Ta4AuC2As (P-6m2) by PET-OMat-S (machine-learned potential) => GH 97.70 GPa, Hill Young's modulus EH 253.1 GPa, C11 320.0 GPa, C12 121.7 GPa, C13 161.0 GPa, C33 331.9 GPa